Calculated properties

HSE06 predicts that Cd6HgTe7 (R3m) has a computed smallest direct gap of 1.058 eV.
LDA predicts that C₂₈H₃₂ZnO₉ (C2) (cell parameters taken from C₂₈H₃₂CdO₉) has a computed smallest direct gap of 2.795 eV.